Simulation summary

| crystal | symmetry | system | functional | conduction band minimum below the vacuum level [eV] |
|---|---|---|---|---|
| Cs3AgF4 (100) | No. 71 | thickness t = 4.0 Å | r2SCAN meta-GGA | 0.50 |